Computed values

crystal	symmetry	case	functional	remark	result
MgYPt6	P4/mmm	neutral Y-on-Pt antisite (next to 4 Mg and 8 Pt), 32-atom cell	OFR2	-	average DOS within approximately ±0.4 eV of the Fermi level 0.617 states/eV per atom
Ta<sub>2</sub>Nb<sub>2</sub>W<sub>7</sub>Mo	#156	Hf at the Nb position (14-fold site), substitution level 1/6	HSE	-	substitution energy 0.8 eV
Nb<sub>4</sub>Mo<sub>3</sub>Cr	#123	(110) face, d<sub>slab</sub> = 11.2 Å	GGA-PBEsol	-	average DOS within approximately ±0.2 eV of the Fermi level 0.919 states/eV per atom
Ra<sub>2</sub>TlTaO<sub>6</sub>	#225	(110) face, d<sub>slab</sub> = 12.0 Å	r²SCAN	doubtful: the cell isn't fully relaxed	electron affinity χ 4.9 eV
Ta<sub>3</sub>HfO<sub>8</sub>	#47	-	TPSS	-	average DOS within approximately ±0.4 eV of the Fermi level 0.397 states/eV per atom
Ti<sub>2</sub>Ta	#191	(10-11) face, d<sub>slab</sub> = 4.5 Å	GGA-PBEsol	doubtful: the cells may differ in a second way, such as a distortion that only some of them made, so their differences needn't come from the stated change	average DOS within approximately ±0.2 eV of the Fermi level 1.823 states/eV per atom
2H-NbS2	P63/mmc	-	rVV10	doubtful: the cells may differ in a second way, such as a distortion that only some of them made, so their differences needn't come from the stated change	average DOS within approximately ±0.4 eV of the Fermi level 0.732 states/eV per atom
IrNi3	P4/mmm	(110) surface, 7.3 Å film	HISS	doubtful: it includes the strain energy of another functional's geometry	E<sub>surf</sub> 1.1 J/m^2